amorphous In-Zn oxide (In:Zn = 1:5), O atom (bonded to 3 In and 1 Zn; 3.08 Å from the defect) at interstitial H (charge -1; as a hydroxyl; nearest metals Zn at 2.4 Å, Zn at 2.5 Å, Zn at 2.7 Å, Zn at 2.8 Å and In at 2.8 Å) by r2SCAN meta-GGA (remark: such values missed their lab check; a learned potential made the glass; it may ionize in a larger cell; metals trap two of the electrons, and in HSE06 such forms are almost never as stable as charge +1; includes a lasting rearrangement of the glass) → quadrupole coupling C_Q of ¹⁷O -2.25 MHz, field-gradient asymmetry η 0.50
amorphous In-Ga oxide (In:Ga = 1:2), O atom (bonded to 1 In and 2 Ga at 1.82 to 2.08 Å), defect-free, quenched sample 3 by r2SCAN meta-GGA (remark: such values missed their lab check; a learned potential made the glass) → quadrupole coupling C_Q of ¹⁷O 4.32 MHz, field-gradient asymmetry η 0.36
amorphous mixed oxide of indium, gallium and zinc in the atomic proportions 2:1:3, O atom (bonded to 2 In and 2 Zn; 3.20 Å from the defect) at an O vacancy (charge 0; the missing O was bonded to 1 In and 3 Zn; nearest metals In at 1.4 Å, Zn at 1.9 Å, Zn at 2.0 Å, Zn at 2.2 Å and Zn at 3.2 Å) by LAK on r²SCAN geometries (remark: such values missed their lab check; a learned potential made the glass) → quadrupole coupling C_Q of ¹⁷O 2.10 MHz
amorphous In-Ga oxide (In:Ga = 1:5), O atom (bonded to 3 Ga; 3.85 Å from the defect) at interstitial H (charge -1; as a hydroxyl; nearest metals Ga at 2.5 Å, Ga at 2.5 Å, Ga at 2.6 Å, Ga at 2.6 Å and Ga at 3.0 Å) by HSE06 on r²SCAN geometries (remark: such values missed their lab check; a learned potential made the glass; metals trap two of the electrons, and in HSE06 such forms are almost never as stable as charge +1) → quadrupole coupling C_Q of ¹⁷O 3.41 MHz